DFT results

compound; space group; system; functional; computed band gap [eV]
Sc2Rh4CdAl; P4/mmm; -; rev-vdW-DF2; 0.00
perovskite Ti3AlN; -; biaxial ε_∥ = -1.5%, (111) plane; mBJ; 0.00
HfMoSn2S8; C2/m; biaxial ε_∥ = +1.6%, (001) plane; PBEsol+DMFT; 0.00
Nb3Ni2; P6_3/mmc; +2.25% [11-20]/[0001] shear strain; HSEsol; 0.00
SrAu2GeO4; I222; -; evGW0@r²SCAN; 1.59
Li2PbSnS2Se2; P2; P2 order with 44% unlike pairs; AM05; 1.75
Pt2Pb3; P-3m1; on the lattice of Pt2In3; HSE12s; 0.00
Sr2AgAuO4; C2/m; -; M06-HF; 8.80
Pb3Zn2Sn3S8; Cm; on the lattice of Pb3Cd2Sn3S8; DFT-HSE06; 1.03
Pt3Ni4Sn; C2/m; -; HSE12s; 0.00
ordered HgSe0.125Te0.875; R3m; at the lattice parameters of Cd8SeTe7; DFT-HSE06; 0.00
C10H6Ga2F4N4; C2/m; +3% [001] uniaxial strain, lateral dimensions fixed; HISS; 5.43
SrPbPCl; Pmm2; -; evGW0@r²SCAN; 1.50
Ti3SiB; Cmcm; -; DFT-HSE06; 0.00
PbMgSSe; R-3m; R3m ordered phase, 12% dissimilar pairs; DFT-HSE06; 0.35
NbMoO5; Pmma; at the lattice parameters of IrMoO5; PBEsol+DMFT; 0.00